Simulation summary

DD-PBE0 run on interstitial F in amorphous In-Zn-O with an In/Zn atomic ratio of 1/5, site where it relaxes to a fluoride ion in the -1 charge state, d(F–Zn) = 2.12, 2.15, 2.19 Å, EF = EC, μ_F = ½E(F2) (remark: a learned potential made the glass; not checked against measurements; one site in one model) finished: energy of formation for charge state -1 = -3.34 eV
HSE06 run on nitrogen on the oxygen site with added hydrogen near the interface of a-HfO2 on a-In2O3, within non-crystalline In2O3, 0.6 Å from interface no. 1 (remark: one site in one model; includes a wider rearrangement of the stack; a lower state of another sort isn't counted; not checked against measurements) finished: Eb(H) at EF = EC of a-In2O3 (vs. free H atom, Eb > 0 means bound) = 3.71 eV
r2SCAN run on non-crystalline In–Ga–Zn oxide with [In]:[Ga]:[Zn] = 4:1:1, In atom (with a share of the trapped electrons; neighbours O at 2.19, 2.32, 2.33 and 2.62 Å; nearest metal In at 2.94 Å; 1.34 Å from the defect) at an O vacancy (charge 0; the missing O was bonded to 2 In and 1 Ga; nearest metals In at 1.3 Å, In at 1.9 Å, Ga at 2.6 Å, Zn at 3.1 Å and In at 3.9 Å) (remark: a learned potential made the glass) finished: sphere-projected s population difference for the same atom (defective minus defect-free) = 0.24
r2SCAN run on O interstitial near the amorphous SiO2/amorphous InGaZnO4 interface, 4.7 Å deep in amorphous InGaZnO4 measured from interface 1, +2 state with 1 Ga, 1 In and 1 O neighbours, -2 state with 2 Ga and 2 In neighbours (remark: one site in one model; includes a wider rearrangement of the stack; the defect moves or rebonds away from this site; not converged with the cell's size; the same calculation in HSE06 missed its lab check) finished: effective correlation energy U for defect charge q = -1 = -0.73 eV
r²SCAN molecular dynamics run on tungsten (110) (clean starting surface, added fluorine coverage 4.7 nm⁻²), recoil ejection of WF from the surface, 11.75 eV outward recoil normal to the surface applied to all of WF including shared ligands, one trajectory, 10 W-W, 1 W-F, 1 F-W bonds to the surface, W 1.52 Å below the highest atom, A = 0.85 nm², T = 0 K finished: potential energy change at 16.11 fs = 1.21 eV, potential energy change at 33.52 fs = 3.07 eV, potential energy change at 51.32 fs = 4.53 eV, potential energy change at 74.58 fs = 6.17 eV, potential energy change at 98.11 fs = 7.15 eV, potential energy change at 132.54 fs = 8.55 eV
r²SCAN+rVV10 run on intact In–O bond close to the Al2O3/In0.5Ga0.5As(001) interface with cation termination, 0.5 Å into the amorphous Al2O3 from interface 1, the upper cation-terminated (001) face of In0.5Ga0.5As against Al2O3, total charge 0, reaction: among the atoms of In-O + H2, a step that breaks As-In, As-In, Ga-O, In-O and H-H and forms In-O, In-O, Ga-H and O-H (remark: one path at one site in one model; not checked against measurements) finished: relative energy of the initial state (zero: separated neutral site and H2 gas molecule) = 0.41 eV
r2SCAN run on a-GaZnO (Ga:Zn = 5:1), Ga atom (bonded to 4 O; to 5 O without the defect; 1.93 Å from the defect) at an O vacancy (charge +2; the missing O was bonded to 3 Ga; nearest metals Ga at 1.8 Å, Ga at 1.9 Å, Ga at 2.6 Å, Ga at 3.2 Å and Ga at 3.3 Å) (remark: not checked against measurements; a learned potential made the glass; includes a lasting rearrangement of the glass; without the cell's charged background, about 0.2 eV higher per unit of positive charge; with the core hole its sign may differ) finished: initial-state chemical shift of the Ga 1s binding energy from its mean in the defect-free film = 0.21 eV, ΔEB(Ga 1s, initial state) with respect to the same site in the defect-free cell = 0.18 eV
TASK run on interstitial O near the interface of Al2O3 on Si(001), 7.7 Å into the Si from interface 2, the lower (001) face of Si against Al2O3, bonded to 2 Si at charge 0 (remark: one site in one model; shallow levels aren't counted) finished: charge state of lowest formation energy over the whole Si band gap = 0.00 e
r²SCAN on HSE06 geometries run on monoclinic HfO2 (P21/c), La on Hf's site next to interstitial Li, charge +2, spin 1, about C1 symmetry, nucleus: Hf with 7 O at 2.04 to 2.20 Å and 1 Li at 2.51 Å, 2.08 Å from the atom with the most spin (remark: the isotropic part lacks core polarization) finished: isotropic hyperfine coupling constant of ¹⁷⁷Hf = -11.0 MHz, ¹⁷⁷Hf anisotropic hyperfine parameter b (A∥ = a + 2b) = 0.33 MHz
PBE0-D3(BJ)/SMD//B3LYP-D4 run on the aqueous cleavage of the Si-O bond of SiH(GeH3)2-OH (a cluster model of SiGe) by water (helped by H3PO4), 3 further explicit waters, etchant at 1 mol/L, associative path (remark: this method missed its lab check) finished: relative Gibbs energy of the pre-reactive complex (25 °C, separated reactants as zero) = 14.1 kJ/mol, ΔG‡(TS1) relative to separated reactants (Si–O formation + 2 H transfers, 25 °C) = 64.2 kJ/mol, G(adduct intermediate) − G(separated reactants) at 25 °C = 69.2 kJ/mol, Gibbs free energy change from the separated reactants to the product complex at 25 °C = 16.3 kJ/mol
r2SCAN run on diffusion of the pair of substitutional Al and a vacancy on Ta sites along the Σ13 (31-40) twin boundary in WC-type TaN (remark: not checked against measurements; not relaxed in its magnetic state) finished: energy of the defect at the boundary minus that of the same defect in bulk TaN = -2.01 eV
ωB97X-D3(BJ) run on the transition state of the gas-phase ligand exchange WOCl4 + Ga(CH3)3 → WO(CH3)Cl3 + Ga(CH3)2Cl, singlet path, step 2 of 2 finished: W–Cl separation for the bond that undergoes scission in the reaction = 2.71 Å, Mayer bond index of the W-Cl bond that the reaction cleaves = 0.39, Ga–C separation for the bond that undergoes scission in the reaction = 2.54 Å, Mayer bond index of the Ga-C bond that the reaction cleaves = 0.15, d(W–C) for the bond formed by the reaction = 2.25 Å, MBO of the W–C bond that forms in the reaction = 0.89
HSE06-D3//r²SCAN+rVV10 run on HBr adsorbed on hydroxylated monoclinic ZrO2(-111), with 2.3 terminal OH, 2.3 bridging OH and 2.3 H2O per nm², coverage 0.75 per nm², intact (remark: not checked against measurements; at best metastable, as a reacted form is lower in r2SCAN+rVV10) finished: binding energy to the surface (negative if bound) = -0.47 eV
LAK on r²SCAN geometries run on a-GaZnO (Ga:Zn = 1:5), Zn atom (bonded to 3 O and 1 H; to 4 O without the defect; 1.74 Å from the defect) at an O vacancy holding two H (charge 0; as two H on metals; the missing O was bonded to 1 Ga and 3 Zn; nearest metals Ga at 1.6 Å, Zn at 2.1 Å, Zn at 2.2 Å, Zn at 3.0 Å and Zn at 3.5 Å) (remark: such values missed their lab check; a learned potential made the glass; includes a lasting rearrangement of the glass) finished: ⁶⁷Zn NMR quadrupolar coupling parameter C_Q = -17.5 MHz
r²SCAN+rVV10 run on aniline adsorbed on bare Re(0001), coverage 0.95 per nm², intact (remark: this method missed its lab check) finished: binding energy to the surface (negative if bound) = -3.06 eV
r²SCAN+rVV10 run on 2H-MoS2 (P63/mmc) with Ru on 4.17% of the Mo sites (7.7×10²⁰ cm⁻³), bulk layered crystal, periodic array of neutral dopants, at the undoped r2SCAN+rVV10 lattice, a competing form, site symmetry -6m2 (remark: not checked against measurements) finished: ΔE vs. the preferred mm2-site-symmetry configuration = 0.23 eV, mean Ru nearest-neighbour bond length = 2.376 Å, off-centre displacement of ruthenium = 0.00 Å, supercell magnetic moment per dopant atom = 1.99 μ_B
HSE06 on r²SCAN geometries run on a-GaZnO (Ga:Zn = 2:1), O vacancy (charge +1; the missing O was bonded to 2 Ga and 1 Zn; nearest metals Ga at 1.7 Å, Zn at 2.3 Å, Ga at 3.1 Å, Ga at 3.3 Å and Ga at 3.4 Å) (remark: not checked against measurements; a learned potential made the glass; it may ionize in a larger cell; this form is never the stable one in HSE06) finished: root-mean-square width of the entire electron spin resonance spectrum arising from indium, gallium and hydrogen hyperfine interactions = 123.2 mT, root-mean-square width of the entire electron spin resonance spectrum arising from indium, gallium and hydrogen hyperfine interactions (neglecting the nucleus that broadens it most) = 3.7 mT, unpaired-spin participation ratio relative to the cell size (about 170 atoms) = 0.023
rev-vdW-DF2 run on O out-diffusion at Si-terminated TaSi2(10-12), most weakly bound atom of a 9.8 atoms/nm² O adlayer (10 per cell), the rest remaining adsorbed, from its most stable site at a depth of 2.15–4.3 Å to its most stable subsurface site within 2.15 Å of the surface (remark: not checked against measurements; the saddle leads to a state with a displaced host atom; not the effective barrier, as the route passes a lower minimum that would trap the atom) finished: energy of the saddle point relative to the starting site, without zero-point energy = 0.75 eV
ωB97M-V//r²SCAN+rVV10 run on SiH2(NEt2)2 adsorbed on Si(100)-(2×1), with one NH2 and one H on each dimer, and every NH2 on the same side of the row, not dissociated, surface concentration 0.42E14 cm-2 (remark: not checked against measurements) finished: binding energy to the surface (negative if bound) = -0.76 eV
rev-vdW-DF2 run on CH3OH adsorbed on the Al-terminated NiAl(100) surface finished: ΔE_ZPE,ads = 0.04 eV, net Bader charge of the adsorbate = -0.18 e, ΔΦ upon adsorption (1 adsorbate per 1.0 nm²) = -0.70 eV, maximum harmonic vibrational wavenumber of the adsorbate = 3201 cm-1
r²SCAN+rVV10 run on an adatom of Pd on free-standing monolayer GaS (remark: such values missed their lab check) finished: (+1/0) donor level above the valence band = 0.26 eV, (+1/0) donor level below the conduction band = 2.54 eV, CTL (+1/0) w.r.t. vacuum = -6.23 eV
r²SCAN-D4/SMD//B3LYP-D4 run on the aqueous cleavage of the Ge-H bond of GeH(SiH3)2-H (a cluster model of SiGe) by F⁻ with NH4⁺, 3 further explicit waters, etchant at 1 mol/L, its parts already together, direct path with no adduct (remark: this method missed its lab check; ωB97M-V's barriers for Ge and SiGe are far above those from measured etch rates) finished: Gibbs free energy barrier at 25 °C (largest rise from the reactants or any preceding minimum) = 132.5 kJ/mol, log10 of the pseudo-first-order Eyring rate constant per bond in s⁻¹ at 25 °C and 1 mol/L preassociated etchant = -10.4
HSE06 run on rhombohedral perovskite LaAlO3, substitutional ruthenium impurity at the lanthanum site, chemical potentials referenced to the elemental phases (remark: a hybrid suits this metal reservoir poorly; not checked against measurements) finished: formation energy ΔEf with the Fermi level at the center of the bandgap = 9.43 eV, stable charge state q at midgap EF = -1 e, formation energy in the +3 charge state with the Fermi level at the valence band maximum = 5.80 eV, formation energy in the +1 charge state with the Fermi level at the valence band maximum = 7.69 eV, formation energy in the 0 charge state with the Fermi level at the valence band maximum = 9.48 eV, formation energy in the -1 charge state with the Fermi level at the valence band maximum = 12.17 eV
PBEsol ΔSCF on HSE06 geometries run on amorphous Al2O3 on amorphous In3GaZn2O8, O atom (bonded to 2 Ga at 1.81 to 1.86 Å and 1 Zn at 1.96 Å; 4.5 Å from the defect's centre; 2.3 Å into the amorphous In3GaZn2O8 from the interface) at an O vacancy with added NH (charge 0; 1.1 Å into the amorphous In3GaZn2O8 from the interface) in a stack (remark: atoms' shifts narrowly missed their lab check; one small model of the interface) finished: O 1s chemical shift relative to the same atom in the absence of the defect = 0.04 eV, contribution of initial-state effects to the oxygen 1s XPS shift compared with the same atom without the defect = 0.05 eV, screening part of the defect-induced O 1s core-level shift (same atom, with vs. without the defect) = -0.01 eV